Computed values

MgO (magnesium monoxide), vacancy–Sc defect pair (V_{O}–Sc_{Mg}), charge 0, spin 1/2, about C2v symmetry, nucleus: Mg with 5 O at 2.07 to 2.14 Å, 2.93 Å from the atom with the most spin, mean of 2 alike; PBEsol on HSE06 geometries (remark: the isotropic part lacks core polarization); ²⁵Mg Fermi contact term a_iso -26.5 MHz; axial component b of the ²⁵Mg hyperfine tensor (A∥ = A_iso + 2b) -1.50 MHz